Computed values

HfO2 with the monoclinic P21/c structure and 12.5% cationic substitution by Ti, epitaxial constraint: polar phase (001), biaxial strain +2%, orientation of lowest energy for this phase, 1 SQS, Hf28Ti4O64 / HSE06 on r²SCAN+rVV10 geometries (remark: not checked against measurements) / film energy relative to the polar orthorhombic phase (Pca2_1) film: -85.8 meV per formula unit
4H-silicon carbide, Nb_Si center, 4H polytype, charge 0, spin 1/2, on the quasi-cubic site of Si, about C1 symmetry, nucleus: Si with 4 C at 1.85 to 1.89 Å, 3.16 Å from the atom with the most spin / PBEsol on HSE06 geometries (remark: not fully relaxed; the isotropic part lacks core polarization) / ²⁹Si isotropic hyperfine coupling constant: -59.4 MHz / anisotropic part b of the silicon-29 hyperfine interaction (where A∥ = a + 2b): -2.32 MHz
amorphous InGaO_x (In/Ga = 2/1), In atom (neighbours O at 2.07, 2.11, 2.15, 2.15 and 2.16 Å; nearest metal Ga at 3.03 Å; 2.21 Å from the defect) at an O vacancy (charge +2; the missing O was bonded to 4 In; nearest metals In at 2.2 Å, In at 2.4 Å, In at 2.6 Å, In at 2.7 Å and In at 3.5 Å) / HSE06 ΔSCF on r²SCAN geometries (remark: not checked against measurements; a learned potential made the glass; without the cell's charged background, about 0.2 eV higher per unit of positive charge) / In 3d chemical shift in binding energy, referenced to the average of all In sites in the defect-free film: 0.19 eV
amorphous InZnO_x (In/Zn = 1/1), In atom (neighbours O at 2.06, 2.09, 2.16, 2.17 and 2.31 Å; nearest metal Zn at 3.04 Å), defect-free, melt-quenched sample 5 / r²SCAN ΔSCF (remark: not checked against measurements; a learned potential made the glass) / In 3d chemical shift in binding energy, referenced to the average of all In sites in the defect-free film: -0.10 eV
amorphous mixed oxide of indium, gallium and zinc in the atomic proportions 2:3:1, O atom (of a hydroxyl; neighbours Ga at 1.91 Å (which has 4 O), In at 2.25 Å (5 O), Zn at 2.45 Å (5 O); H at 0.982 Å; 0.98 Å from the defect) at interstitial H (charge +1; as a hydroxyl; nearest metals Ga at 2.5 Å, In at 2.7 Å, In at 2.9 Å, Zn at 3.1 Å and Ga at 3.1 Å), spectrum broadened by 1 eV, photon energies calibrated using the experimental ZnO peak / LAK with a full core hole on r²SCAN geometries (remark: such values missed their lab check; a learned potential made the glass) / onset energy of the oxygen K-edge NEXAFS spectrum at the 0.25 Mb level: 533.61 eV / center of mass of the O K-edge XAS spectrum between 528 and 548 eV: 539.34 eV / position of the only O K-edge absorption peak: 538.3 eV
vacancy on the Si site with added H near the Si3N4/Si(001) interface, 3.8 Å on the silicon side of interface no. 1 / DFT (r2SCAN) (remark: one site in one model; the defect moves or rebonds away from this site; includes a wider rearrangement of the stack; its rebonding leaves an atom further out short of a bond; the passivant doesn't stay bonded at the defect; not checked against measurements) / passivation energy E_pass vs. molecular H2 (EF = Ev + Eg/2 of Si, exothermic if negative): -0.27 eV
diamond cubic silicon (#227), (Si_i + Ge_Si) complex, total spin moment of 1 μB in the +1 charge state and 0 μB in the 0 charge state, with a metastable structure in the 0 charge state / HSE06 + one-dimensional multiphonon theory (remark: one charge is never the lowest (negative U); it has rearranged away from the named sites; the carrier changes its orbital on the way; one vibration describes it poorly; from an extrapolated curve; other routes probably dominate; such values missed their lab check badly, and real capture can be far faster) / direct MPE electron capture cross section at 300 K (initial charge +1): 4.6e-15 cm² / direct MPE electron capture cross section at 150 K (initial charge +1): 1.8e-15 cm² / direct MPE electron capture cross section at 450 K (initial charge +1): 7.7e-15 cm² / electron capture coefficient Cn at 300 K by direct multiphonon capture, initial charge state +1: 9.6e-08 cm³/s / local Arrhenius activation energy of the electron-capture cross-section σn at about 300 K, trap charge +1 before capture: 0.04 eV
adsorbate-free Pt (111) facet, O atom (in C5MoO5; bonded to C; O-C 1.16 Å; one of 3 alike) of reacted Mo(CO)6 (split into C5MoO5 (on Pt) and CO (on Pt)), adsorbed at an areal density of 0.94/nm² / RPBE ΔSCF on r²SCAN+rVV10 geometries (remark: not checked against measurements; other products may be lower) / core-level shift (CLS) of O 1s, after addition of the surface's pre-adsorption work function, with respect to O bound to C in the free hexacarbonylmolybdenum(0) molecule: -3.05 eV
diffusive transport of calcium in the bulk of rhodium / RPBE (remark: the same calculation in r2SCAN missed its lab check) / activation energy for migration of the Ca–vacancy pair on Rh sites: 1.67 eV
initially clean Cu(111) with 6.1 S atoms added per nm², recoil ejection of S from the surface, single trajectory, topmost S bonded to 3 Cu atoms of the slab and given 4.769 eV of kinetic energy along the outward normal, 0.66 nm² supercell, T = 0 K / r²SCAN molecular dynamics / attractive force drawing S back to the surface after 10.08 fs: 3.48 eV/Å / attractive force drawing S back to the surface after 23.26 fs: 2.64 eV/Å / attractive force drawing S back to the surface after 42.09 fs: 1.24 eV/Å / attractive force drawing S back to the surface after 67.07 fs: 0.59 eV/Å / attractive force drawing S back to the surface after 101.04 fs: 0.26 eV/Å
InF3(01-12), ligand transfer F* + AlCl(CH3)2 → CH3* + AlFCl(CH3), which hands CH3 to a top In atom (originally bonded to 6 F; already with 1 CH3 in place of as many F), 1.17 nm² cell / RPBE//r²SCAN+rVV10 (remark: not checked against measurements; other bonds change too) / net reaction energy including product desorption, relative to the separated reactants: -0.19 eV / final-state energy before desorption, relative to the separated reactants: -0.05 eV / desorption energy of the volatile product: -0.14 eV
unfunctionalized AlN(10-10), ordered monolayer of the phosphonic acid C10H6F17O3P (R-PO(OH)2 → RPO3H* + H*, R = 1H,1H,2H,2H-perfluorodecyl, H* on a surface anion), Γ = 2.16 molecules nm⁻², 1/cell / rev-vdW-DF2 (remark: protons moved, so the layer isn't quite the equation's product) / total number of gauche linkages in the tails: 0 per cell / mean number of surface anchoring bonds: 2 per molecule / mean bond length between adsorbate O and surface Al: 1.76 Å
homogeneous gas reaction in which Pt(CH3)2(CO)2 oxidatively adds H2O to afford PtH(CH3)2(OH)(CO)2 / transition-state theory with Eckart tunneling on r²SCAN-D4//ωB97X-D3(BJ) (remark: the same calculation in ωB97M-V missed its lab check on rates; may be far slower at low pressure) / log10 of the bimolecular rate constant in cm³/(molecule·s) at 100 °C (high-pressure limit): -48.9 / log10 of the bimolecular rate constant in cm³/(molecule·s) at 200 °C (high-pressure limit): -41.5 / log10 of the bimolecular rate constant in cm³/(molecule·s) at 300 °C (high-pressure limit): -36.6 / log10 of the bimolecular rate constant in cm³/(molecule·s) at 400 °C (high-pressure limit): -33.1
Ga7AlAs8 (F-43m), La on Ga's site, an ordered alloy, on the 4a site with 4 As neighbours at a mean 2.46 Å, with the pure elements as reservoirs / r²SCAN with HSE06 band edges (remark: not converged with the cell's size; not checked against measurements) / midgap formation energy: 0.21 eV / stable charge state q at midgap EF: 0.00 e
Mg diffusion along the symmetric tilt grain boundary of hcp Ru with boundary plane (10-12) and tilt axis [1-210] / DFT-PBEsol (remark: the same calculation in r2SCAN missed its lab check; may depend on the cell's width) / Em(Mg_i) along [10-1-1], interstitial or interstitialcy: 3.01 eV
one additional Cl atom incorporated in an amorphous Al60Ti40 matrix, in one cell, at the highest saddle of the easiest endless path, with nearby atoms Ti 2.29, Ti 2.30, Ti 2.32, Al 2.39, Al 2.40 Å away / DFT (r2SCAN) (remark: a learned potential made the glass) / q_Bader(Cl): -1.31 e / Cl partial volume (approx.): 23.5 Å3 / Δμ_cell from adding Cl: -0.45 μ_B / largest single-atom displacement in the host matrix (species: Al): 1.04 Å
bare (100)-oriented TiN surface, one impact of a neutral 25 eV H atom, along the surface normal, targeted 0.1 Å off the highest Ti atom, path 0.10 Å from Ti (0.2 Å deep) and 0.10 Å from N (2.2 Å deep), 0 K slab, depth zero at the host's highest atom, positive downward / r²SCAN molecular dynamics (remark: the pseudopotentials make the closest collision's repulsion too high; one trajectory, not a mean; leaves out the loss to the electrons, which may be larger) / slab kinetic energy at 5.5 fs: 1.63 eV / slab kinetic energy at 6.4 fs: 1.54 eV / slab kinetic energy at 48.1 fs: 0.97 eV
amorphous In-Ga-Zn oxide (In:Ga:Zn = 2:1:3), Zn atom (bonded to 5 O; 3.50 Å from the defect) at an O vacancy (charge +2; the missing O was bonded to 1 In, 1 Ga and 2 Zn; nearest metals Zn at 2.2 Å, Ga at 2.3 Å, Zn at 2.4 Å, In at 2.6 Å and Zn at 3.4 Å) / LAK on r²SCAN geometries (remark: such values missed their lab check; a learned potential made the glass) / ⁶⁷Zn quadrupolar coupling constant C_Q: 15.9 MHz
the reaction SiH3N(CH3)2* → SiH2N(CH3)2* + H* on Si-terminated CoSi2(111) precovered with 4.0 (Cp) per nm², 1.49 nm² cell / rev-vdW-DF2 (remark: this method missed its lab check on clean surfaces' barriers; an adsorbed state may be short-lived; the layer has a lower arrangement that the search missed; the saddle has no imaginary mode on a rigid slab; the layer rearranges into a higher form than its reference, and a lower one may exist) / energy barrier for the surface reaction from the adsorbed initial state: 1.18 eV
HfS2 (P-3m1) with 2.08% of the S sites occupied by Cl (6.2×10²⁰ cm⁻³), bulk layered host at its undoped r2SCAN+rVV10 lattice constants, regularly spaced neutral dopants, without spin-orbit effects / r²SCAN on r²SCAN+rVV10 geometries (remark: not checked against measurements) / carrier group velocity at the Fermi surface divided by that of the pristine host band, corrected for the array's zone folding: 0.96 / band-unfolding weight on the Fermi surface: 87 % / Cl character of the band at the Fermi surface: 0.3 % / pre-doping band weight on the replaced atom at EF: 0.4 %
amorphous Ga-Zn oxide (Ga:Zn = 1:1), O atom (bonded to 2 Ga and 1 Zn; 3.75 Å from the defect) at an O vacancy holding one H (charge +1; as H on metal; the missing O was bonded to 2 Ga and 1 Zn; nearest metals Ga at 1.8 Å, Ga at 1.9 Å, Zn at 2.6 Å, Zn at 2.9 Å and Ga at 3.3 Å) / DFT (r2SCAN) (remark: such values missed their lab check; a learned potential made the glass) / ¹⁷O quadrupole coupling constant (C_Q): 5.61 MHz / EFG asymmetry parameter η: 0.80
loss of F⁻ from ZrF4(OH2) on gas-phase electron attachment to leave neutral ZrF3(OH2) / CCSD(T)//ωB97X-D3(BJ) (remark: not checked against measurements) / reaction threshold energy from thermochemistry at 0 K: 3.44 eV
gas-phase ligand exchange TiCpCl3 + AlH3 → TiHCl3 + AlH2Cp / ωB97X-D3(BJ) / r(Ti–H) for the bond formed in the first product: 1.65 Å / MBO(Ti–H) for the new bond in the first product: 0.97 / Hirshfeld partial charge on the Ti atom of the first product: 0.44 e / d(Al–C) of the new bond in the second product: 2.23 Å / MBO(Al–C) for the new bond in the second product: 1.88 / q(Al) (Hirshfeld, second product): 0.40 e
otherwise H-covered Ge(001)-2×1 under +1.5% in-plane strain, reaction B2H6(g) → BH3* + BH3(g) (dissociative adsorption) at the two atoms of one dimer (bare Ge and bare Ge), surface cell area 2.64 nm² / r²SCAN+rVV10 (remark: this method missed its lab check on barriers; a lower path may exist; no saddle was found) / forward reaction barrier from the adsorbed state: 1.34 eV / overall barrier height, largest energy difference between any state and a later, higher one, counting desorption: 1.34 eV
α-Al2O3 (R-3c), Au on Al's site, charge -1, spin 1/2, about C1 symmetry, nucleus: O with 3 Al at 1.77 to 1.88 Å and 1 Au at 2.15 Å, 2.15 Å from the atom with the most spin / hybrid DFT (HSE06) / ¹⁷O HFC principal value Aii (lowest in magnitude): 4.78 MHz / intermediate-magnitude principal value of the ¹⁷O hyperfine tensor: 6.19 MHz / largest-magnitude principal value of the ¹⁷O hyperfine tensor: 8.65 MHz / core correction A1c to the ¹⁷O Fermi-contact hyperfine coupling: -0.93 MHz
beta-Ga2O3 (C2/m), Mg on Ga's site next to Zn on Ga's site, charge 0, spin 1, on the Ga site with 4 O at a mean 1.84 Å and the Ga site with 6 O at a mean 2.00 Å, about C1 symmetry, nucleus: O with 3 Ga at 1.86 to 2.00 Å, 2.49 Å from the atom with the most spin / hybrid DFT (HSE06) (remark: the ground state is unsure) / ¹⁷O HFC principal value Aii (lowest in magnitude): -5.10 MHz / intermediate-magnitude principal value of the ¹⁷O hyperfine tensor: -5.22 MHz / largest-magnitude principal value of the ¹⁷O hyperfine tensor: -41.3 MHz / core correction A1c to the ¹⁷O Fermi-contact hyperfine coupling: 10.2 MHz
interstitial O in amorphous Ga-Zn oxide (Ga:Zn = 1:5) / DFT (r2SCAN) (remark: a learned potential made the glass; not checked against measurements; it may sooner change its charge at some sites; a lower hop is often missed) / standard deviation over sites of the lowest single-hop barrier (charge -2, the spare oxide ion moves on): 0.25 eV
dimolybdenum nitride (Mo2N) (#141), Pt_i center / PBEsol on r²SCAN geometries (remark: not checked against measurements; the host's order may not be its lowest; the perfect host can distort, which makes this less sure; a lower, disordered structure isn't counted) / E_sol(Pt) vs. bulk Pt: 4.40 eV
β-Si3N4(0001) (6.0 NH2/nm², 6.0 NH/nm²) after uptake of 5.3 HF/nm², surface unit cell of 1.50 nm² / r²SCAN+rVV10 (remark: from a provisional projection) / average H–N ICOHP of added H bonded to 1 N: -8.43 eV / ICOBI bond index of the H–N bonds, averaged over added H with N coordination number 1: 0.78
elementary step Al(C2H5)2F* + * → Al(C2H5)2* + F* on NiAl(100) with Al termination / rev-vdW-DF2 (remark: this method missed its lab check) / energy barrier for the surface reaction from the adsorbed initial state: 0.41 eV / ETS − E(gas-phase reactant): -1.71 eV
WSi2 (I4/mmm), free-standing 2.95 nm thick (110) film, 13 atomic layers / DFT (r2SCAN) (remark: not checked against measurements) / per-atom excess energy E_exc vs. bulk (0 K): 0.138 eV atom⁻¹ / energy relative to bulk, normalised to the nominal surface area (T = 0 K): 2.43 J/m²
aqueous Hf-O scission with F⁻ as the etching species (Hf(OH)3-OHf(OH)3 cluster for HfO2), 2 additional explicit water molecules, 1 M etchant, pathway in which the metal first binds the incoming group / LC-ωPBE-D3(BJ)/SMD//B3LYP-D4 (remark: this method missed its lab check; includes the metal's uptake of water; the metal may hold too few waters; forms with a further bridge, which can be much lower, were left out) / Gibbs free energy change from the separated reactants to the product complex at 25 °C: -59.3 kJ/mol